ordered ZnSe0.25S0.75 (Cm) | Stillinger-Weber (force field) | ΔE_mix vs. P63mc ZnSe and P63mc ZnS: 11.61 meV per atom